When the (110) surface of galena (PbS) (Fm-3m) (6.3 Å film) is calculated with MACE-MPA-0 (machine-learned potential), the γ_surf is 0.48 J/m².

When copper indium telluride(11-20) surface (P3m1) (film 6.6 angstroms in thickness) is calculated with RPBE (remark: doubtful: it includes the strain energy of another functional's geometry), the γ_surf is 0.13 J/m².

When ScZn3(0001) surface (P63/mmc) (film 6.6 angstroms in thickness) is calculated with AM05 (remark: doubtful: it includes the strain energy of another functional's geometry), the γ_surf is 1.55 J/m².

We ran PET-MAD-S 1.6 (machine-learned potential) on Ti3MoN2(100) surface (Imm2) (film 6.3 angstroms in thickness) and found that its γ_surf is 2.24 J/m².

When GaAl5P2As4(010) surface (Cm) (film 12.0 angstroms in thickness) is calculated with MACE-MPA-0+D3(BJ) (machine-learned potential), the γ_surf is 0.99 J/m².

When monoclinic AlGaO3(100) surface (film 11.8 angstroms in thickness) is calculated with PET-MAD-S 1.6 (machine-learned potential), the γ_surf is 0.61 J/m².

We ran revPBE on the (100) surface of HfO2 (Pca21) (5.3 Å film) (remark: doubtful: it includes the strain energy of another functional's geometry) and found that its γ_surf is 0.97 J/m².

When stage-1 LiC6(10-10) surface (film 3.7 angstroms in thickness) is calculated with r²SCAN, the γ_surf is 3.78 J/m².

When NaLuO2(001) surface (I41/amd) (film 10.1 angstroms in thickness) is calculated with SevenNet-0 (machine-learned potential), the γ_surf is 0.80 J/m².

We ran SevenNet-0 (machine-learned potential) on CuAl3(11-20) surface (R-3m) (film 7.1 angstroms in thickness) and found that its γ_surf is 0.83 J/m².

We ran PET-OMAD-S (machine-learned potential) on the (110) surface of CsCl-type LaHg (Pm-3m) (11.1 Å film) and found that its γ_surf is 0.64 J/m².

When HfMoN2(11-20) surface (P-6m2) (film 8.9 angstroms in thickness) is calculated with PET-OMat-S (machine-learned potential), the γ_surf is 1.01 J/m².

When the (11-20) surface of TiMoN (P3m1) (7.5 Å film) is calculated with PBEsol, the γ_surf is 2.92 J/m².

We ran PBE+D3 on tetragonal barium plumbate(100) surface (I4/mcm) (film 9.0 angstroms in thickness) (remark: doubtful: it includes the strain energy of another functional's geometry) and found that its γ_surf is 1.00 J/m².

When YAlN2(11-20) surface (R3m) (film 6.8 angstroms in thickness) is calculated with LDA (remark: doubtful: it includes the strain energy of another functional's geometry), the γ_surf is 1.11 J/m².

We ran PBEsol on PtNiSi2(010) surface (Pmc21) (film 17.6 angstroms in thickness) (remark: doubtful: it includes the strain energy of another functional's geometry) and found that its γ_surf is 2.45 J/m².

We ran LDA on Sc3CoC4(100) surface (Immm) (film 8.4 angstroms in thickness) and found that its γ_surf is 2.60 J/m².

We ran PW91 on the (001) surface of Rh (Fm-3m) (5.7 Å film) (remark: doubtful: it includes the strain energy of another functional's geometry) and found that its γ_surf is 2.26 J/m².

We ran MACE-MPA-0 (machine-learned potential) on PdAuSn2(11-20) surface (P-3m1) (film 6.2 angstroms in thickness) and found that its γ_surf is 0.70 J/m².

We ran r²SCAN on the (110) surface of Mg2Si (Fm-3m) (4.5 Å film) and found that its γ_surf is 0.83 J/m².

We ran PW91 on the (0001) surface of dhcp Al (P63/mmc) (7.0 Å film) and found that its γ_surf is 0.74 J/m². In experiments on Al (Fm-3m), the mean surface energy is 1.1 J/m² (300 K, approximate).

We ran PBEsol on TiP-type zirconium monoarsenide(11-20) surface (P63/mmc) (film 7.6 angstroms in thickness) and found that its γ_surf is 1.59 J/m².

When α-quartz germanium oxide(0001) surface (film 7.5 angstroms in thickness) is calculated with LDA, the γ_surf is 1.01 J/m².

When BaSnS2(010) surface (P21/c) (film 18.0 angstroms in thickness) is calculated with PET-OMAD-S+D3(BJ) (machine-learned potential), the γ_surf is 0.44 J/m².

We ran SevenNet-l3i5 (machine-learned potential) on CoNiSi4(101) surface (P4/mmm) (film 12.3 angstroms in thickness) and found that its γ_surf is 1.15 J/m².

We ran PBEsol on manganese antimonide(10-10) surface (P63/mmc) (film 3.4 angstroms in thickness) and found that its γ_surf is 0.95 J/m².

When hexagonal Laves phase zirconium dialuminide(10-10) surface (film 4.6 angstroms in thickness) is calculated with MS2 (remark: doubtful: it includes the strain energy of another functional's geometry), the γ_surf is 1.81 J/m².

When MoCoSi(100) surface (Pnma) (film 6.0 angstroms in thickness) is calculated with MACE-MPA-0 (machine-learned potential), the γ_surf is 3.19 J/m².

We ran PBE on anti-rutile dititanium nitride(100) surface (film 5.0 angstroms in thickness) and found that its γ_surf is 2.63 J/m².

When WSiGe(010) surface (Pmmn) (film 4.0 angstroms in thickness) is calculated with PET-MAD-S 1.6 (machine-learned potential), the γ_surf is 1.66 J/m².

When orthorhombic yttrium chromite(001) surface (film 10.4 angstroms in thickness) is calculated with LDA (remark: not the ground state; doubtful: it includes the strain energy of another functional's geometry), the γ_surf is 1.95 J/m².

When the (001) surface of rock-salt CaSe (Fm-3m) (14.7 Å film) is calculated with PET-MAD-S 1.6 (machine-learned potential), the γ_surf is 0.44 J/m².